Calculated properties

Within r2SCAN+rVV10, K3Pr2ErTe6 (C2/m) is found to have an electron effective mass along the a axis of 0.43 m_e, a b-axis electron effective mass of 0.43 m_e and an electron effective mass perpendicular to the ab plane of 0.73 m_e.
C10H8BrN (P21/c) was studied in r2SCAN+rVV10, where its b-axis electron effective mass equals 1.6 m_e, its electron m* at 14° relative to the a axis equals 2.4 m_e and its m_e* at 14° from the ab-plane normal equals 5.6 m_e.
the bismuth indium telluride BiIn2Te4 (P4/nnc, #126) was studied in r2SCAN+rVV10, where its m_e* (∥ ab) equals 0.55 m_e and its effective electron mass in the c direction equals 0.21 m_e.
Within DFT (r2SCAN), aluminum nitride is found to have a m_e* (∥ ab) of 0.32 m_e and an effective electron mass in the c direction of 0.31 m_e.
ZnPdF4 (I-4) was studied in DFT (r2SCAN), where its m_e* (∥ ab) equals 1.6 m_e and its effective electron mass in the c direction equals 7.1 m_e.
the yttrium cobalt bromide Y6CoBr10 (P-1, #2) was studied in r2SCAN+rVV10, where its effective mass m_n* for electrons 15° away from [01−1] equals 19 m_e and its electron m* at 13° relative to the a axis equals 33 m_e.
Within r2SCAN+rVV10, Tl9SmTe6 (I4/m) is found to have a m_e* (∥ ab) of 0.28 m_e and an effective electron mass in the c direction of 0.15 m_e.
the cobalt aluminum fluoride CoAlF6 (P-1, #2) was studied in r2SCAN+U, where its conduction-band effective mass 19° off the bc-plane normal equals 22 m_e.